1. RuO(PhEt) adsorbed on Ru(10-11), PhEt: ethylbenzene: rev-vdW-DF2 net charge of the adsorbed species by Bader analysis -1.15 e, adsorption-induced work function shift Δφ for a surface area of 1.59 nm² per adsorbate -0.82 eV, largest harmonic frequency of the adsorbed species 3044 cm⁻¹
2. α-cristobalite SiO2(101) with 4.9 Si-CH3 per nm², band of the symmetric C-H stretch of CH3 bonded to Si (8 modes per cell), 1.6 nm² cell: rev-vdW-DF2 average length of the stretching bonds 1.102 Å
3. O-transfer step from adsorbed MoO$_3$ to the Mo(321) surface, MoO$_3$* → MoO$_2$* + O*: harmonic transition-state theory on RPBE//rev-vdW-DF2 log10 k$_f$(200 °C) in s⁻¹ 7.9, log10 k$_f$(300 °C) in s⁻¹ 8.8, log10 k$_f$(400 °C) in s⁻¹ 9.4, common logarithm of the rate constant of the back reaction in s⁻¹ per site, at 300 °C and unit coverages 2.9, log10 of the fraction of gas-phase collisions with the surface that lead to reaction at 300 °C 0.0
4. Σ99 (557)[1-10] symmetric tilt grain boundary in diamond-cubic Si: HSE06 (remark: from thin grains and few k-points, so it can be tenths of an eV off; a lower structure may exist; the cell has a built-in field; may depend on the cell's size) computed bandgap 1.33 eV, highest occupied level vs. bulk VBM -0.13 eV, lowest unoccupied level relative to the bulk CBM 0.06 eV